Na<sub>2</sub>NBr (P-6m2, no. 187), neutral sodium vacancy defect (next to 3 Br, 3 N and 3 Na), 32-atom cell / PBEsol / DOS within ~0.4 eV of E<sub>F</sub> 0.315 states/eV per atom
Ge2BiSbTe5 (Cm) / PBE (remark: without LO-TO splitting) / top zone-centre optical mode 161 cm^-1
AgAl (R-3m), (11-20) surface, 10.2 Å film / PW91 / work function φ 4.3 eV
IrFe<sub>2</sub>Ni (P4/mmm, no. 123) / PBEsol / magnetic moment per atom 1.7 μB per atom
Y<sub>2</sub>CoAgSb<sub>2</sub>(11-20) (R3m, no. 160), 4.6 Å film / WC / CBM depth below vacuum 3.0 eV
BeSnAs<sub>2</sub> (R3m, no. 160) / SCAN (remark: doubtful: the gap is so narrow that the bands may be inverted) / electron band mass 0.03 m_0
Ti<sub>3</sub>CN<sub>2</sub>(100) (C2/m, no. 12), 4.5 Å film / PBEsol / specific surface energy 3.7 J m-2
wurtzite zinc sulphide(10-10), 13.1 Å film / HSE06@PBE / VBM depth below vacuum 6.8 eV [experiment: ZnS (phase not stated): ionisation energy 7.5 eV]
ZrNb<sub>3</sub>C<sub>2</sub>N<sub>2</sub>(11-20) (P3m1, no. 156), 7.7 Å film / PBEsol / average nearest-neighbour interatomic distance 2.113 Å / film thickness measured between the outermost atomic centers 6.343 Å / smallest interatomic separation 2.011 Å
YScInN<sub>3</sub> (P3m1, no. 156), neutral interstitial lithium atom, 24-atom cell, from the pure elements / SevenNet-l3i5 (machine-learned potential) / formation energy 2.1 eV
Ti2TaNi2Al11 (P4mm), neutral Ti-on-Ni antisite (next to 12 Al), 32-atom cell / PBE / average outward breathing displacement of the defect's nearest neighbours 0.048 Å / largest displacement magnitude among host-lattice atoms 0.123 Å
indium, (001)-oriented film, about 14 Å thick, with Au for the outermost In / PBE / work function φ 4.7 eV
CoCuAl<sub>2</sub> (P4/mmm, no. 123), neutral aluminum vacancy defect, 32-atom cell, from the pure elements / SevenNet-l3i5 (machine-learned potential) (remark: doubtful: it relaxed to a cell whose proportions differ from the given one's by over 8%) / formation energy 2.4 eV
Si<sub>6</sub>Ge<sub>5</sub>C (Cm, no. 8), neutral silicon vacancy defect (site 3 of 4), 36-atom cell, from the pure elements / PET-OMat-S (machine-learned potential) / formation energy 1.8 eV
tricobalt tetrasulfide (Fd-3m, no. 227), tellurium dopant on a sulfur site, 12.5% Te / PBEsol / DOS within ~0.4 eV of E<sub>F</sub> 0.574 states/eV per atom
CdI2-type MgI2 (P-3m1), sheet, 1 layer / r2SCAN+D3(BJ) / orientationally averaged effective hole mass (harmonic average) 0.617 m_0